Computed values

crystal & case & method & remark & average bond length around S [Å] & shortest distance from S to an atom in its first coordination shell [Å] & longest S nearest-neighbor bond length [Å] & deviation of the sulfur position from the ideal site [Å] & avg. NN bond length of the replaced host atom (undoped) [Å] & mean Δa/a_0 (free cell) [%] \\
\hline
4H-SiC (P63mc) with S on 6.25% of the Si sites (3.0×10²¹ cm⁻³) & periodic array of neutral dopants, site beside 4 C (quasi-cubic), at the undoped r2SCAN lattice, site symmetry m & r2SCAN & not checked against measurements & 2.005 & 1.795 & 2.553 & 0.14 & 1.885 & 0.385 \\